DFT results

Within PBEsol on r2SCAN+rVV10 geometries, a free-standing (100) film of 6 cation layers cut from non-polar orthorhombic (Pbcn) HfO2 (indexed on a 4.9 × 5.7 × 5.2 Å cell, with 2 H2O taken up on each face per 30 Å² cell) (remark: the same calculation in r2SCAN+rVV10 missed its lab check) is found to have a surface energy γ (mean of both faces, relative to the crystal and free H2O at 0 K) of -0.1 J/m^2 and an integral adsorption energy per H2O, starting from the uncovered film (negative for exothermic uptake) of -1.904 eV.
a free-standing (110) slab of polar orthorhombic (Pca21) Hf0.5Zr0.5O2 with 7 cation layers (polar axis c, Hf and Zr in alternate planes, bare) was studied in HSE06 on r2SCAN+rVV10 geometries (remark: not checked against measurements), where its surface energy γ (mean of both faces) equals 1.7 J/m^2, its energy difference E − Em (m: bulk monoclinic P21/c phase) equals 618.5 meV per cation, its polymorph energy of the bulk from which the slab was cut, measured from the monoclinic (P21/c) bulk equals 67.1 meV per cation and its vacuum-level difference ΔE_vac between the two sides (absolute value) equals 0.15 eV.
a free-standing (100) slab of tetragonal (P42/nmc) ZrO2 with 8 cation layers (indexed on a 3.6 × 3.6 × 5.2 Å cell, with 1 × (O replaced by 2 Cl) on each face per 37 Å² cell) was studied in r2SCAN+rVV10 (remark: not checked against measurements), where its surface energy γ (mean of both faces, relative to the crystal and free HCl and H2O at 0 K) equals 0.7 J/m^2, its excess energy over the bulk monoclinic (P21/c) polymorph and free HCl and H2O molecules at 0 K equals 256.5 meV per cation, its polymorph energy of the bulk from which the slab was cut, measured from the monoclinic (P21/c) bulk equals 60.9 meV per cation and its vacuum-level difference ΔE_vac between the two sides (absolute value) equals 0.02 eV.
a free-standing (010) film of 6 cation layers cut from brookite (Pbca) TiO2 (indexed on a 9.2 × 5.4 × 5.1 Å cell, bare) was studied in r2SCAN on r2SCAN+rVV10 geometries (remark: not checked against measurements), where its surface energy γ (mean of both faces) equals 1.1 J/m^2 and its vacuum-level difference ΔE_vac between the two sides (absolute value) equals 0.00 eV.